First-principles data

Si (space group Fd-3m), Bi_Si at the (111) extrinsic stacking fault, in the q = +1 charge state
functional: r2SCAN (VASP)
Bader charge on Bi at the site closest to the fault plane: -0.3 e
d_min(Bi–Si) at the site closest to the fault plane: 2.614 Å
distance of the Bi atom from its nominal position when occupying the site nearest the fault plane: 0.01 Å
Bader charge of Bi far from the fault: -0.3 e
smallest bismuth–silicon separation well away from the fault: 2.620 Å
Bi off-site displacement (far from the fault plane): 0.00 Å

one Bi atom on free-standing monolayer 1H-MoS2 with a 21.8° tilt boundary of pentagons and heptagons, with S-S bonds, where it lands
functional: r2SCAN+rVV10
Bader charge on the Bi atom: 0.57 e
μ_Bi (Hirshfeld): 1.71 Bohr magnetons
M_tot: 1 Bohr magnetons
nearest-neighbor Bi–S distance: 2.55 Å

Bi_i in amorphous Ta36Si14N50, relaxed from the largest voids, site-averaged
functional: r²SCAN
remark: a learned potential made the glass
net Bader charge on Bi in the relaxed resting position: 0.24 e
atomic volume of Bi at its relaxed site from Bader analysis: 23.3 Å³
m_Bi at the local minimum: 0.0 Bohr magnetons
shortest interatomic distance from Bi after relaxation: 2.45 Å

Bi_i in amorphous TaN, relaxed from the largest voids, site-averaged
functional: r²SCAN
remark: a learned potential made the glass
net Bader charge on Bi in the relaxed resting position: -0.46 e
atomic volume of Bi at its relaxed site from Bader analysis: 25.6 Å³
m_Bi at the local minimum: 0.0 Bohr magnetons
shortest interatomic distance from Bi after relaxation: 2.68 Å

Bi_i in amorphous Si3N4, defect charge +1, energetically preferred site of each cell, arithmetic mean over cells
functional: r²SCAN
remark: a learned potential made the glass; the guest binds to a flaw of the glass in some cells
Bader charge on the Bi atom: 1.43 e
M_tot: 0 Bohr magnetons

Ta (space group Im-3m), Bi substituting for Ta at the unstable stacking fault for 1/2[1-11] slip on (110)
functional: r²SCAN
Bader charge on Bi at the site closest to the fault plane: -0.86 e
d_min(Bi–X) at the site nearest the fault plane, X = any neighboring atom: 2.933 Å
Bader charge of Bi far from the fault: -0.85 e
distance between Bi and its closest neighboring atom, far from the fault: 2.967 Å
ΔV_rel at a site remote from the fault plane: 6.1 Å³

AlN (space group P6_3mc), bismuth on a nitrogen site at an I2-type (0001) stacking fault, in the q = 0 charge state
functional: r²SCAN
Bader charge on Bi at the site closest to the fault plane: -2.10 e
d_min(Bi–X) at the site nearest the fault plane, X = any neighboring atom: 2.388 Å
Bader charge of Bi far from the fault: -2.14 e
distance between Bi and its closest neighboring atom, far from the fault: 2.392 Å
ΔV_rel at a site remote from the fault plane: 26.1 Å³

interstitial Bi atom in fluorinated silicate glass (SiOF) containing 7% F, net charge 0, mean of the cells
functional: r²SCAN
remark: the glass is a bond-switching model
Bi Bader charge, initial configuration of migration: 0.14 e
net spin moment at the start of migration: 3 Bohr magnetons
d_min(Bi–X), X = any atom, migration initial state: 3.21 Å
network deformation energy of the glass in the initial configuration of the diffusion hop: 0.06 eV

rutile SnO2, Bi on the Sn site, charge -1, atom: Bi with 6 O at 2.22 to 2.27 Å, part of the defect
functional: r²SCAN
ground-state partial charge on bismuth from Bader analysis: 2.08 e

W (space group Im-3m), Bi substituting for W at the unstable stacking fault for 1/2[1-11] slip on (110)
functional: r²SCAN
Bader charge on Bi at the site closest to the fault plane: -0.25 e
d_min(Bi–X) at the site nearest the fault plane, X = any neighboring atom: 2.811 Å
Bader charge of Bi far from the fault: -0.25 e
distance between Bi and its closest neighboring atom, far from the fault: 2.825 Å
ΔV_rel at a site remote from the fault plane: 6.3 Å³

Rh (space group Fm-3m), Bi substituting for Rh at the unstable stacking fault for 1/6[11-2] slip on (111)
functional: r²SCAN
Bader charge on Bi at the site closest to the fault plane: 0.66 e
d_min(Bi–X) at the site nearest the fault plane, X = any neighboring atom: 2.708 Å
Bader charge of Bi far from the fault: 0.68 e
distance between Bi and its closest neighboring atom, far from the fault: 2.749 Å
ΔV_rel at a site remote from the fault plane: 8.8 Å³

single Bi atom on freestanding 1H-phase WSe2 monolayer with both Se atoms removed from each of two neighbouring columns, at its adsorption site
functional: r2SCAN+rVV10
Bader charge on the Bi atom: 0.20 e
μ_Bi (Hirshfeld): 0.27 Bohr magnetons
M_tot: 1 Bohr magnetons
nearest-neighbor Bi–W distance: 2.83 Å